DFT results

We ran rev-vdW-DF2 on r2SCAN+rVV10 geometries on one CO molecule in amorphous SiO2 of low density (at one cell's bottleneck, in a ring of 9 Si and 9 O atoms, centred 2.88 Å from the nearest atom of the undisturbed glass, closest contact C to O 2.85 Å) (remark: not checked against measurements; the glass is a bond-switching model) and found that its permeation barrier (highest point on the lowest-barrier path through the glass, relative to the free gas) is -0.06 eV and its migration energy Em (deepest site to the peak of the lowest-barrier path across the glass) is 0.22 eV.